At the r2SCAN with HSE06 band edges level, the point defect C(Bi) in Hf₃Ni₄Bi₄ (I-42m) (Wyckoff position 4e (0, 0, 0.27), at the chemical potential limit most favorable to the defect) shows a formation energy with Fermi level in mid gap of 5.83 eV.